We ran PET-MAD on Nb2Ti3Ge3 (P6_3/mcm, hexagonal) (temperature: 1600) and found that its difference between the largest and the smallest expansion along the cell's axes, from 300 K to 1600 K, in dynamics under a universal potential is 4.4 10⁻⁶/K.